Calculated properties

crystal  system  functional  remark  quadrupole coupling C_Q of ¹⁷O [MHz]  field-gradient asymmetry η
low-density amorphous InGaZnO4 (5.53 g/cm³)  O atom (bonded to 1 Ga and 2 Zn at 1.80 to 1.95 Å), defect-free, melt-quenched sample 5  DFT-r2SCAN  such values missed their lab check; a learned potential made the glass  5.10  0.38